| crystal | symmetry | case | method | remark | result |
|---|---|---|---|---|---|
| Pd2CrO6 | C2/m, monoclinic | two-dimensional structure, 1 layer | r2SCAN+rVV10 | - | formation energy -0.90 eV/atom |
| Ag2Cs3Cl3Br2 | Fmmm, orthorhombic | - | optB88-vdW | - | calculated widest gap near the Fermi level 1.744 eV; calculated gap between filled and empty levels 1.744 eV |
| Ni3Cu4 | C2/m | (100) surface, 10.8 Å film | r²SCAN | - | magnetic moment 0.23 μB/atom |
| InN (indium(III) nitride) | - | Bi substitutional on In (BiIn), 1 in 18 | r²SCAN | - | substitution energy 2.30 eV |
| CuCaAs | P-6m2, hexagonal | - | SevenNet-0 (machine-learned potential) | - | volume 20.5 Å³/atom |
| AlCo5Ni6 | Immm, orthorhombic | - | GGA-PBEsol | - | magnetic moment 0.91 μB/atom |
| FeSi-type AlPt | - | Mn substitutional on Pt (MnPt), 3.12% Mn | HSE | - | density of states within about 0.4 eV of the Fermi level 0.120 states/eV per atom; spin polarisation near the Fermi level -4.45 %; largest spin moment on one atom 4.300 μB |
| W3P | C2 | - | HSE | - | density of states within about 0.4 eV of the Fermi level 0.478 states/eV per atom |
| Pd6Cu5Ge | - | (010) film, about 13 Å thick (on the ordered crystal's own axes), with Pt for the outermost Cu | r²SCAN | - | density of states within about 0.2 eV of the Fermi level 0.481 states/eV per atom |
| MgCd4O5 | - | (001) film, about 9 Å thick, with Hg for the outermost Cd | DFT-LDA | - | density of states within about 0.2 eV of the Fermi level 0.260 states/eV per atom |
| Al3In5Ba2 | P-4m2, tetragonal | neutral In monovacancy (VIn) (site 3 of 4), 30-atom cell, from the pure elements | r²SCAN | - | formation energy 1.32 eV |
| Ga5InTe3Se3 | Cm, monoclinic | two-dimensional structure, 1 layer | vdW-DF-cx | doubtful | ionization potential 5.28 eV |